Simulation summary

Compound	Symmetry	Case	Theory	Result
β-zinc metaphosphate	-	+1% axial strain in the [100] direction	CHGNet 0.3.0 (machine-learned potential)	strain energy Es 0.259 meV per atom; uniaxial normal stress (compression negative) 0.596 GPa
rhombohedral PbSb₂Te₄	R3̄m, #166	ε_biax = +3% in the (0001) plane	r²SCAN+rVV10	strain energy Es 12.20 meV per atom; average in-plane stress (σxx + σyy)/2 (tensile > 0) 1.902 GPa